DFT results

an O vacancy with added NH near the interface of SiO2 on Si(001) (model 2), 0.2 Å into the amorphous SiO2 from interface 1 | TASK (remark: one site in one model; shallow levels aren't counted) | stable charge across the gap of Si: 0.00 e